First-principles data

crystal & theory & remark & E_diss at 0 K [eV] \\
\hline
gas-phase unimolecular decomposition of the TiFCl2 cation to TiCl2 + F⁺ & ωB97M-V//ωB97X-D3(BJ) & not checked against measurements & 14.11 \\
gas-phase unimolecular decomposition of the ZrHF3 cation to ZrHF2 + F⁺ & ωB97M-V//ωB97X-D3(BJ) & not checked against measurements & 13.46 \\